Task: estimate the DFT (r2SCAN) result for wurtz-stannite AgCd2GaS4.
Answer: distance from S to its farthest first-shell neighbor 2.577 angstrom

Task: estimate the r²SCAN+D3(BJ) result for C28H30O2S2 (P-1) (pressure: 1.5 GPa).
Answer: distance from S to its farthest first-shell neighbor 1.744 angstrom and (V − V_0)/V_0 -8.976 %

Task: estimate the r²SCAN+D3(BJ) result for TiSOCl6 (P-1) (ε_biax = -2% in the (001) plane).
Answer: distance from S to its farthest first-shell neighbor 1.460 angstrom and relative change in the (001) interplanar spacing 1.699 %

Q: What does HSE06+D3 give for elemental sulfur (C2/c) (pressure: 8 GPa)?
A: The distance from S to its farthest first-shell neighbor is 2.048 angstrom and the (V − V_0)/V_0 is -31.69 %.

Q: What does hybrid DFT (HSE06) give for Pb7S5Se2 (C2/m) (ε_biax = +3% in the (001) plane)?
A: The distance from S to its farthest first-shell neighbor is 3.093 angstrom and the relative change in the (001) interplanar spacing is -2.473 %.

Q: What does hybrid DFT (HSE06) give for Cd4HgS4Te (Cm) (ε_biax = -0.8% in the (001) plane)?
A: The distance from S to its farthest first-shell neighbor is 2.574 angstrom and the relative change in the (001) interplanar spacing is 0.993 %.

Task: estimate the hybrid DFT (HSE06) result for bismuth disulfide (C2/m) (pressure: 4 GPa).
Answer: distance from S to its farthest first-shell neighbor 2.787 angstrom and (V − V_0)/V_0 -11.59 %

Q: What does r²SCAN+rVV10 give for C2H8N6NiS2 (P21/c) (at 1 GPa)?
A: The distance from S to its farthest first-shell neighbor is 1.761 angstrom and the (V − V_0)/V_0 is -4.260 %.

Q: What does DFT (r2SCAN) give for AuTaS3 (Cmcm) (at 4 GPa)?
A: The distance from S to its farthest first-shell neighbor is 2.705 angstrom and the (V − V_0)/V_0 is -3.680 %.

Task: estimate the r²SCAN+D3(BJ) result for C18H12CuS12 (P-1) (ε_biax = +1.5% in the (010) plane).
Answer: distance from S to its farthest first-shell neighbor 1.743 angstrom and relative change in the (010) interplanar spacing -0.877 %

Task: estimate the r²SCAN+D3(BJ) result for C12H24N2S2 (P-1).
Answer: distance from S to its farthest first-shell neighbor 1.671 angstrom

Task: estimate the r²SCAN+D3(BJ) result for sulfur(VI) oxide (P21/c) (+2% uniaxial strain parallel to [001]).
Answer: distance from S to its farthest first-shell neighbor 1.401 angstrom and mean transverse strain ε_trans -0.266 %